{"formula": "bare W(110) versus amorphous SiO2 with 4.1 OH per nm²", "case": "initial uptake of Hf(NO3)4 after the inhibitor aniline (100 Pa; a full layer wherever it stays), precursor at 10 Pa", "xc": "transition-state theory on r²SCAN+rVV10 (no better than guessing on published processes)", "remark": "this method missed its lab check on sticking probabilities; first steps on ideal surfaces, not a film's selectivity; one patch of a glass that a learned potential made; the slab has a lower form; this approach missed its lab check on selectivity; uptake on W(110) is rough", "log10 of the ratio of the uptake rate on W(110) to that on SiO2 at 250 °C": 2.6, "log10 of the ratio of the uptake rate on W(110) to that on SiO2 at 350 °C": 3.2}
{"formula": "amorphous InGaZnO4", "case": "O atom (bonded to 2 In and 1 Ga at 1.79 to 2.17 Å), defect-free, quenched sample 4", "xc": "r2SCAN", "remark": "such values missed their lab check; a learned potential made the glass", "¹⁷O quadrupole coupling constant (C_Q) [MHz]": 3.72, "ηQ": 0.61}
{"formula": "Ru(CH3C(CH)C(CH2)CH3) adsorbed on Ru/Si-terminated CsCl-type RuSi(110)", "xc": "rev-vdW-DF2", "remark": "this method missed its lab check", "E_f [reference phases: Ru(s), CH4(g), H2(g)] [eV]": 5.86}
{"formula": "β-Si3N4 (10-10) facet functionalized with NH2 at 4.5/nm² and NH at 4.5/nm²", "case": "Si atom (in C3H9Si; bonded to 3 C, and to N of the surface) of the adsorbed product of the step N-H* + SiMe3(NMe2) → N-SiMe3* + HNMe2, coverage 0.76 per nm²", "xc": "HSE06 ΔSCF on r²SCAN+rVV10 geometries", "remark": "not checked against measurements; the product may have lower forms", "Si 2p3/2 core-level shift relative to Si bonded to N and 3 C in gas-phase SiMe3(NMe2) [eV]": -0.80}
{"formula": "gas-phase dissociation GeF4(thf) → GeF4 + THF", "case": "thf: tetrahydrofuran", "xc": "B2GP-PLYP-D3(BJ)//ωB97X-D3(BJ)", "remark": "not checked against measurements", "bond dissociation energy (BDE) at 0 K [eV]": 0.62}
{"formula": "Si(001)-2x1 with a chemisorbed H layer", "case": "band of the Si-H stretch of SiH bonded to three Si (2 modes per cell) at the reacting site before the step BH3(g) + H* → BH2* + H2(g) (at a surface Si atom), 2.4 nm² cell", "xc": "r²SCAN+rVV10", "avg. bond length (stretching bonds) [Å]": 1.493, "longitudinal interatomic force constant (Cartesian IFC) of the bond [eV/Å²]": 16.1}
{"formula": "gaseous AlH(nPr)⁺", "case": "singlet, cation of: hydrido(propyl)aluminium", "xc": "ωB97X-D3(BJ)", "net Hirshfeld charge on the Al atom [e]": 0.81, "Hirshfeld charge on the terminal H atom bonded to the central Al [e]": -0.08, "Hirshfeld charge on the propyl ligand [e]": 0.27}
{"formula": "clean Cu(111) surface", "case": "reaction C5H9O2* + H2 → tBuCOOH + H* at a full inhibitor layer of pivalic acid (bound by tBuCOOH → C5H9O2* + ½ H2; 3.4 per nm²), 1.48 nm² cell, gas at 10 Pa", "xc": "transition-state theory on rev-vdW-DF2//r²SCAN+rVV10", "remark": "r2SCAN+rVV10 missed its lab check on layers' densities and losses", "Arrhenius activation energy of the reaction from the adsorbed state at 250 °C [eV]": 0.61, "log10(k/s⁻¹) from the adsorbed state at 250 °C": 6.0, "log10 of the reverse rate constant in s⁻¹ at 250 °C": 8.8, "log10 γ (γ = reaction probability per collision) at 250 °C": -8.0}
{"formula": "adsorbed NH3 on clean TiC(100)", "case": "coverage 0.82 per nm², intact", "xc": "RPBE", "remark": "the same calculation in r2SCAN+rVV10 missed its lab check", "ΔE_ads (negative means binding) [eV]": -0.45}
{"formula": "CH3CH2CH2CH2* → CH3CH2CH2CH* + H* on the Al-terminated RuAl(100) surface", "xc": "RPBE//rev-vdW-DF2", "Ea from the adsorbed reactant [eV]": 1.95}
{"formula": "4H-SiC", "sg": "P63mc", "case": "Au on Si's site, on the 2b site with 4 C neighbours at a mean 1.89 Å, with the pure elements as reservoirs", "xc": "r²SCAN with HSE06 band edges", "remark": "not checked against measurements", "defect formation energy with EF halfway between the VBM and CBM [eV]": 6.55, "preferred defect charge q with the electron chemical potential at mid-gap [e]": 0.00}
{"formula": "an isolated pair of neutral Se and I atoms", "case": "lowest electronic state found, spin-unrestricted", "xc": "scalar-relativistic ωB97M-V", "remark": "unlike r2SCAN's", "net number of unpaired electrons at 0.6 Å": 3, "net number of unpaired electrons at 0.7 Å": 1}
{"formula": "the gas-phase reaction CH3CH(CH3)NCHCHNC(CH2)CH3 → CH3CHNCHCHNC(CH2)CH3 + CH3", "xc": "RPBE//PBE0-D3(BJ)", "ΔH_rxn at 298 K [kJ mol⁻¹]": 239.4}
{"formula": "amorphous SiO2 with 4.1 OH per nm²", "case": "etch step (*O)3SiF + PF3(g) → (*O)2SiF2 + *OPF2 (PF3 breaking the Si-O back bond), at the Si that starts bonded to F at 1.58, O at 1.60, O at 1.61 and O at 1.63 Å, whose 1.63 Å bond breaks, 1.45 nm² cell", "xc": "r²SCAN+rVV10", "remark": "one patch of a glass that a learned potential made; one site of one small amorphous model; the reference surface relaxed to a lower form; the surface is metastable, as it has a lower form", "ZPE correction to the activation energy from the adsorbed state [eV]": -0.01, "ZPE correction to the transition-state energy relative to the separated reactants [eV]": 0.01, "ΔZPE_ads (before reaction) [eV]": 0.02, "zero-point energy correction to the reaction energy relative to the separated reactants [eV]": 0.02}
{"formula": "gaseous Mo(OMe)4⁻", "case": "quartet, anion of: tetramethoxomolybdenum", "xc": "ωB97X-D3(BJ)", "remark": "a ground state's spin is unsure", "zero point energy (ZPE) [eV]": 4.455}
{"formula": "amorphous In-Ga-O with In:Ga = 1:1", "case": "Ga atom (with a share of the trapped electrons; neighbours O at 1.88, 1.88 and 1.88 Å; nearest metal In at 2.97 Å; 1.67 Å from the defect) at an O vacancy (charge 0; the missing O was bonded to 2 In and 1 Ga; nearest metals Ga at 1.7 Å, In at 1.9 Å, In at 2.0 Å, Ga at 3.7 Å and In at 3.7 Å)", "xc": "HSE06 ΔSCF on r²SCAN geometries", "remark": "not checked against measurements; a learned potential made the glass; the structure isn't a minimum in HSE06", "Ga 2p core-level binding energy shift relative to the Ga average in the defect-free film [eV]": -0.38}
{"formula": "CoSi2 (cobalt disilicide)", "sg": "Fm-3m", "case": "unsupported 3.07-nm-thick nanosheet with (111) faces, made, 30 atomic layers, both faces Si-terminated and cut 0.77 Å above the next Co layer, with 8.2 N atoms/nm² adsorbed in an ordered layer on the top face, 300 K, current along [1-21]", "xc": "PBEsol on rescaled r²SCAN geometries", "remark": "not checked against measurements", "conductance per unit width in the ballistic limit (Fermi energy shifted by -0.2 eV) [G₀/nm]": 30.2, "conductance per unit width in the ballistic limit (Fermi energy shifted by -0.1 eV) [G₀/nm]": 29.1, "conductance per unit width in the ballistic limit (Fermi energy shifted by +0.1 eV) [G₀/nm]": 26.1, "conductance per unit width in the ballistic limit (Fermi energy shifted by +0.2 eV) [G₀/nm]": 24.4}
{"formula": "Si dangling bond back-bonded to three O atoms near the Si(001)/SiO2 interface, model 3", "case": "3.6 Å into the amorphous SiO2 from interface 2, total charge 0, reaction: Si• + NH3 → Si-NH2 + H", "xc": "LC-ωPBE", "remark": "one path at one site in one model; the bonds that change differ from those named; the products have a lower arrangement; not checked against measurements", "ΔEFS vs. DB⁰ + NH3(g) [eV]": -0.12}
{"formula": "thermal ALD of IrAl on Al/Ir-terminated IrAl(110) using IrH(PF3)4 and then Al(CH3)3", "case": "doses: 10 Pa for 2 s then 100 Pa for 10 s, with 5 s purges", "xc": "a mean-field microkinetic model on rev-vdW-DF2 (worse than guessing on published processes)", "remark": "this model missed its lab check; growth from the precursor alone may be false; saturation is unsure, as dense layers rebuild the surface; no growth of IrAl, with solid C favoured; that may be false, as this functional puts deposition too far uphill", "net Al atom uptake per ALD cycle at 100 °C [atoms/nm²]": 0.00, "net Ir atom uptake per ALD cycle at 100 °C [atoms/nm²]": 0.00, "net Al atom uptake per ALD cycle at 200 °C [atoms/nm²]": 0.00, "net Ir atom uptake per ALD cycle at 200 °C [atoms/nm²]": 0.00}
{"formula": "diamond (carbon)", "case": "B_C-N_C complex, in its lowest form at each charge", "xc": "HSE06", "relaxation volume at charge -1, Fermi level at the top of the valence band [Å3]": 3.1, "relaxation volume in charge state -1 with the Fermi level at the conduction band minimum [Å3]": 2.3, "lower bound over defect orientations of the formation energy change per unit tensile biaxial strain in the (001) plane, charge -1, Fermi level at VBM [meV/%]": -174, "maximum dE_f/dε over defect orientations for biaxial tensile strain in the (001) plane, q = -1, EF at the VBM [meV/%]": -134, "minimum ∂E_form/∂ε over orientations, uniaxial tension along [110] with lateral relaxation, charge state -1, Fermi level at Ev [meV/%]": -166, "formation energy change per unit tensile strain under [110] uniaxial stress, highest value over orientations, q = -1, EF at the valence band maximum [meV/%]": -1}
{"formula": "baddeleyite-type hafnium oxide", "case": "C_O-W_Hf complex, charge 0, at a 3-fold site of O, C1 symmetry", "xc": "r2SCAN", "C–W bond length at the defect [Å]": 1.772, "net μ_spin [μ_B]": 0}
{"formula": "amorphous In-Zn oxide (In:Zn = 1:2)", "case": "In atom (neighbours O at 2.08, 2.08, 2.10 and 2.36 Å; H at 1.96 and 2.10 Å; nearest metal Zn at 2.96 Å; 1.91 Å from the defect) at an O vacancy holding two H (charge +1; as two H on metals; the missing O was bonded to 1 In and 3 Zn; nearest metals Zn at 1.7 Å, In at 1.9 Å, Zn at 2.2 Å, Zn at 2.7 Å and In at 3.2 Å)", "xc": "r2SCAN", "remark": "a learned potential made the glass; this method's Ga and In couplings were 30 to 70% too small in two measured radicals; the isotropic part lacks core polarization; this form is never the stable one in HSE06", "isotropic hyperfine constant A_iso of ¹¹⁵In [MHz]": -206, "¹¹⁵In HFCC (smallest-magnitude principal component) [MHz]": -188, "principal ¹¹⁵In hyperfine coupling constant of intermediate magnitude [MHz]": -211, "strongest principal hyperfine coupling to the indium-115 nucleus [MHz]": -220}
{"formula": "Si-doped monoclinic ZrO2 (P21/c) with 6.25% of cation sites substituted", "case": "clamped to the polar phase's (111) plane at -1% biaxial strain, in its own lowest orientation, one quasi-random Zr30Si2O64 cell", "xc": "PBEsol", "remark": "not checked against measurements; the monoclinic phase is strongly distorted; linear only in small fields", "mean static relative permittivity at constant strain": 25.8, "static permittivity normal to the film at fixed strain, with its long axis at about 55° to the film's normal, its twofold axis at about 55° to the film's normal and the normal within its acute angle": 22.9, "ε_min^S (static, smallest principal value)": 18.0, "second-largest principal static permittivity at constant strain": 25.1, "largest eigenvalue of the static dielectric tensor at fixed strain": 34.2}
{"formula": "crystalline InGaZnO4 (R3m) at a substitutional Ti doping level of 3.1×10²¹/cm³ (Zn-site fraction 25%)", "case": "crystal with Ga and Zn in separate layers, periodic array of neutral dopants, at the undoped r2SCAN lattice, no spin-orbit coupling", "xc": "TASK on r²SCAN geometries", "remark": "the same calculation in HSE06 missed its lab check; dopant states pin the Fermi level, so the carrier count is an estimate", "free-carrier optical mass for light polarised along c (rigid-band host, equal electron concentration) [m₀]": 1.01, "optical effective mass normal to c of the undoped host at the same electron density in the rigid-band approximation [m₀]": 0.502}
{"formula": "gaseous BBr2I", "case": "name: dibromoiodoborane", "xc": "r²SCAN-D4//ωB97X-D3(BJ)", "remark": "this method's mean absolute error is over its lab check's limit", "ionization energy without geometry relaxation [eV]": 9.42}
{"formula": "volatilization of 2 formula units of crystalline Be(BH4)2 as one Be2B4H16 molecule", "case": "chain structure, space group I41cd, 8 formula units per primitive cell", "xc": "r²SCAN+rVV10//rev-vdW-DF2", "remark": "the same calculation in rev-vdW-DF2 missed its lab check on differences between like compounds", "electronic sublimation energy (no vibrational corrections) [kJ mol⁻¹]": 105.8, "enthalpy of sublimation at 298 K [kJ mol⁻¹]": 99.6}
{"formula": "5-layer stack of WS2 in AbA CaC BcB CbC BcB stacking", "case": "sites lettered from the bottom, anions in capitals", "xc": "HSE06 on r²SCAN+rVV10 geometries", "remark": "not checked against measurements", "Ev(Γ) vs. top-surface vacuum level [eV]": -5.502, "fraction of the VBM probability density in layer 1 from the bottom [%]": 13, "fraction of the VBM probability density in layer 2 from the bottom [%]": 38, "fraction of the VBM probability density in layer 3 from the bottom [%]": 32, "fraction of the VBM probability density in layer 4 from the bottom [%]": 14, "fraction of the VBM probability density in layer 5 from the bottom [%]": 3}
{"formula": "gas-phase ion-pair formation e⁻ + GeHMe3 → GeMe3⁺ + H⁻ + e⁻", "xc": "r²SCAN-D4//ωB97X-D3(BJ)", "remark": "not checked against measurements", "thermodynamic threshold (T = 0 K) [eV]": 9.19}
{"formula": "cubic zinc-blende AlN with 8.33% of the cations substituted by Mg and 8.33% by Zr", "case": "stress-free, one quasi-random Al40Mg4Zr4N48 cell", "xc": "HSE06 on r²SCAN+rVV10 geometries", "remark": "not checked against measurements", "E_VBM − E_VBM(wurtzite), aligned at the anions [eV]": 0.16, "conduction band edge position relative to the wurtzite conduction band edge, aligned at the anions [eV]": -0.31}
{"formula": "isolated neutral Ne–Si diatomic system", "case": "lowest electronic state found, classical scattering by the repulsive part of the potential, by centre-of-mass energy", "xc": "scalar-relativistic r²SCAN", "remark": "not checked against measurements", "elastic momentum-transfer cross section Qm at 100 eV [Å²]": 2.20, "elastic momentum-transfer cross section Qm at 300 eV [Å²]": 1.27, "elastic momentum-transfer cross section Qm at 1000 eV [Å²]": 0.519, "elastic momentum-transfer cross section Qm at 3000 eV [Å²]": 0.207}
{"formula": "gas-phase reaction HfI4 + cyclo[OSiH2OSiH2OSiH2OSiH2] → Hf(OSiH2OSiH2OSiH2OSiH2I)I3", "case": "second reactant: a molecular model of a siloxane ring of four Si; surface modeled: silica", "xc": "ωB97X-D3(BJ)", "remark": "the new group bends back onto the metal, which a surface may not allow; the bond is only partly broken in the product", "r_Hf–I (broken bond, product geometry) [Å]": 3.11, "Hf-I Mayer BO (cleaved bond, product)": 0.32, "length of the newly formed Hf–O bond in the product [Å]": 1.94, "BO_Mayer(Hf–O) of the new bond in the product": 1.05, "length of the newly formed Si–I bond in the product [Å]": 2.42, "BO_Mayer(Si–I) of the new bond in the product": 1.09}
{"formula": "gas-phase reaction Al(CH3CH(CH2)CH3)F2 → AlF2 + CH3CH(CH2)CH3", "xc": "ωB97M(2)//PBE0-D3(BJ)", "remark": "not checked against measurements", "ΔH_rxn at 298 K [kJ mol⁻¹]": 339.5}